Simulation summary

Crystal & Symmetry & Case & Method & Remark & Result & measured \\
\hline
dizirconium carbide & P-3m1, no. 164 & - & HSE06 & - & electronic density of states near the Fermi level (within about 0.2 eV) 0.415 states/eV per atom; average v$_F$ 4.301 10⁵ m/s & - \\
CaAg2Ge2 & I4/mmm & +1.5% biaxial strain in the (001) plane & SCAN & - & electronic density of states near the Fermi level (within about 0.2 eV) 0.287 states/eV per atom & - \\
HfZrZn2Ga4 & I4/mmm & +1% biaxial strain in the (110) plane, other dimensions held & LDA & - & electronic density of states near the Fermi level (within about 0.2 eV) 0.290 states/eV per atom & - \\
UAs & P63/mmc & started as NiAs type & r2SCAN & doubtful: the cell isn't fully relaxed & electronic density of states near the Fermi level (within about 0.2 eV) 1.321 states/eV per atom; average v$_F$ 1.431 10⁵ m/s; spin polarization around the Fermi energy 83.16 %; arithmetic mean of the Voigt and Reuss shear moduli 24.59 GPa; Young's modulus (Voigt–Reuss–Hill average) 64.17 GPa; largest local spin magnetic moment μ$_{spin}$ 2.681 Bohr magnetons & UAs (phase not stated): ordered moment 2.2 μB (for U, 4 K, neutron diffraction) \\
Au$_6$In$_2$Ag & C2/m, no. 12 & - & HSE06 & - & electronic density of states near the Fermi level (within about 0.2 eV) 0.205 states/eV per atom & - \\
ReFe$_2$Al & F-43m, no. 216 & - & r²SCAN-L & - & electronic density of states near the Fermi level (within about 0.2 eV) 1.077 states/eV per atom; average v$_F$ 2.250 10⁵ m/s; spin polarization around the Fermi energy 21.43 %; largest local spin magnetic moment μ$_{spin}$ 2.098 Bohr magnetons & - \\
TaPdNi$_2$ & P4/mmm, no. 123 & - & WC & - & electronic density of states near the Fermi level (within about 0.2 eV) 1.288 states/eV per atom; average v$_F$ 1.923 10⁵ m/s & - \\
Au$_2$Al & Immm, no. 71 & lattice parameters set to Cd$_2$Al values & PBEsol & - & electronic density of states near the Fermi level (within about 0.2 eV) 0.381 states/eV per atom; average v$_F$ 9.794 10⁵ m/s & - \\
MgCo$_4$Ga$_3$ & P4/mmm, no. 123 & - & PBEsol & - & electronic density of states near the Fermi level (within about 0.2 eV) 0.325 states/eV per atom & - \\
TiWCSi & R3m, no. 160 & -2.4% isotropic strain within the (0001) plane & MGGAC & - & electronic density of states near the Fermi level (within about 0.2 eV) 0.763 states/eV per atom; average v$_F$ 3.938 10⁵ m/s & - \\
Y$_2$MnAl$_4$Ge$_2$ & I4/mmm, no. 139 & - & optPBE-vdW & - & electronic density of states near the Fermi level (within about 0.2 eV) 0.547 states/eV per atom; spin polarization around the Fermi energy -37.11 %; largest local spin magnetic moment μ$_{spin}$ 1.425 Bohr magnetons & - \\
RhAu$_3$Cu$_4$ & I4/mmm, no. 139 & - & LDA & - & electronic density of states near the Fermi level (within about 0.2 eV) 0.353 states/eV per atom & - \\